DFT results

Within transition-state theory on rev-vdW-DF2//r²SCAN+rVV10, the reaction Ru(chd)(CO)3 → Ru(chd)(CO)2* + CO* (Ru(chd)(CO)3 = tricarbonyl(1,3-cyclohexadiene)ruthenium) at a full inhibitor layer of acetic acid (bound by AcOH → C2H3O2* + ½ H2; 7.6 per nm²), less one molecule per cell, on clean ruthenium (0001) surface (A = 1.57 nm², P = 10 Pa) (remark: not checked against measurements; from a constrained structure, not a true saddle; the inhibitors move aside, over an unknown barrier; with estimated vibrations) is found to have a decadic logarithm of the rate coefficient in s⁻¹ for reaction out of the adsorbed state at 250 °C of -20.2.